First-principles data

Pt substituting for Ge in chalcopyrite ZnGeP2 [I-42d] (1 in 8) was studied in rev-vdW-DF2 (remark: doubtful: it includes the strain energy of another functional's geometry), where its substitution energy equals 0.84 eV.

Copper at the chromium position in MoSi2-type Cr2Al (1/18 substitution) was studied in PET-OMat-S (machine-learned potential), where its substitution energy equals 0.67 eV.

V substituting for In in Nb3In [Pm-3n] (1 in 8) was studied in r²SCAN+rVV10, where its substitution energy equals -0.16 eV.

Within PET-MAD-S 1.6 (machine-learned potential), bismuth at the tin position in Sc5Sn3 [P63/mcm, no. 193] (1/12 substitution) is found to have a substitution energy of 0.20 eV.

Within SOGGA, molybdenum at the titanium position in D022 TiAl3 (1/9 substitution) is found to have a substitution energy of 0.26 eV.

Lu substituting for Sn (3-fold site) in Sn3O4 [P21/c] (1 in 12) was studied in rev-vdW-DF2, where its substitution energy equals -2.39 eV.

Within PET-OMat-S (machine-learned potential), tungsten at the tantalum position (site 1 of 2) in Ta4SnC2As [P-6m2, no. 187] (1/16 substitution) is found to have a substitution energy of 1.38 eV.

Within SevenNet-l3i5 (machine-learned potential), arsenic at the phosphorus position (site 2 of 4) in In5AlP4Sb2 [P1, no. 1] (1/8 substitution) is found to have a substitution energy of -0.05 eV.

Bismuth at the barium position (site 1 of 2) in BaTiO3 [C2221, no. 20] (1/6 substitution) was studied in vdW-DF-C09 (remark: doubtful: it includes the strain energy of another functional's geometry), where its substitution energy equals 6.01 eV.

Within SevenNet-0 (machine-learned potential), molybdenum at the copper position in Cu3Au-type PtCu3 (1/24 substitution) is found to have a substitution energy of 0.16 eV.

S substituting for C (6-fold site) in Al6C3N2 [R-3m] (1 in 12) was studied in r2SCAN, where its substitution energy equals 1.69 eV.

Ga substituting for Zn in Sr2PtZn [Amm2] (1 in 6) was studied in PBEsol, where its substitution energy equals -0.36 eV.

Silver at the indium position in ZnIn2 [Fm-3m, no. 225] (1/16 substitution) was studied in MACE-MPA-0 (machine-learned potential), where its substitution energy equals 0.06 eV.

Se substituting for N (site 1 of 4) in Sr2TaN3 [C2/c] (1 in 12) was studied in HSE06, where its substitution energy equals 1.52 eV.

Ru substituting for Sb in SnSb2Te4 [R-3m] (1 in 8) was studied in rVV10, where its substitution energy equals 0.93 eV.

Titanium at the ruthenium position in RuAl2 [Fddd, no. 70] (1/8 substitution) was studied in r2SCAN, where its substitution energy equals 2.77 eV.